DFT results

Q: What does r2SCAN+D4 give for CrOCl in Pmmn?
A: The isotropic shear modulus is 33.7 GPa, the orientation-averaged Young's modulus is 81.8 GPa, the polycrystalline Poisson's ratio ν is 0.212, the C11 is 192 GPa, the C12 is 34.8 GPa and the C13 is 14.1 GPa.

Q: What does rVV10 give for garnet-type Co3Al2Si3O12?
A: The isotropic shear modulus is 84.2 GPa, the orientation-averaged Young's modulus is 217 GPa, the polycrystalline Poisson's ratio ν is 0.288, the C11 is 288 GPa, the C12 is 111 GPa and the C13 is 111 GPa.